* titanium monosilicide (Cmmm), uniaxial [001] strain of +1.5%: rSCAN DOS near E$_F$ (about ±0.2 eV) 0.535 states/eV per atom
* Ti2Nb2VN5 (I4mm): RPBE DOS near E$_F$ (about ±0.2 eV) 0.516 states/eV per atom
* AgNiAl2 (Pmm2), at 16 GPa: DFT-r2SCAN DOS near E$_F$ (about ±0.2 eV) 0.353 states/eV per atom, ⟨v$_F$⟩ 6.870 10⁵ m/s
* SrRuN$_2$ (P4/nmm), at the lattice parameters of SrSnN$_2$: optB88-vdW DOS near E$_F$ (about ±0.2 eV) 0.720 states/eV per atom